| Crystal | Case | Theory | Remark | Relative Gibbs energy of the pre-reactive complex (25 °C, separated reactants as zero) [kJ mol⁻¹] | Gibbs free energy of the first transition state (Si-F bond formation) relative to the separated reactants at 25 °C [kJ mol⁻¹] | G(first intermediate, adduct) − G(separated reactants) at 25 °C [kJ mol⁻¹] | G(TS2) − ΣG(isolated reactants) for the Si–O bond-forming step at 25 °C [kJ mol⁻¹] | ΔG(separated reactants → adduct Int2) at 25 °C [kJ mol⁻¹] | Gibbs energy ΔG of transition state 3 (hydrogen transfer step) with respect to infinitely separated reactants at 25 °C [kJ mol⁻¹] |
|---|---|---|---|---|---|---|---|---|---|
| silicon–oxygen bond rupture by F⁻ in water for the SiF3–OTi(OH)3 cluster representing titanium silicate | associative attack at 1 molar etchant, with 3 more water molecules included explicitly | r²SCAN-D4/SMD//B3LYP-D4 | this method missed its lab check; includes the metal's uptake of water; the metal may hold too few waters; forms with a further bridge, which can be much lower, were left out | 0.1 | 4.5 | -30.3 | -4.8 | -24.1 | -22.7 |